{"compound": "GeSi4", "space_group": "C2/m", "method": "DFT-PBE", "harmonic mean of the directional hole effective masses [m_0]": 0.194}
{"compound": "In3Ag5O4", "space_group": "C2/m", "system": "at 3 GPa", "method": "DFT-PBEsol", "cell length a [Å]": 10.17, "b [Å]": 6.186, "cell parameter along the c axis [Å]": 7.548, "crystal density [g/cm³]": 7.443, "mean NN distance [Å]": 2.256, "minimum distance from O to its nearest neighbors [Å]": 2.074}
{"compound": "ordered Sn₀.₂₅Si₀.₇₅O₂", "space_group": "C2/m", "system": "uniaxial strain ε = -3% along [010]", "method": "rigid-ion Morse (force field)", "cell volume per atom [Å³/atom]": 9.1}
{"compound": "NaAlTe2", "space_group": "I4/mcm", "system": "-1.5% biaxial strain in the (001) plane", "method": "DFT-PBE", "energy difference ΔE with respect to the unstrained lattice [meV/atom]": 2.097, "⟨σ_∥⟩ (tension positive) [GPa]": -0.768}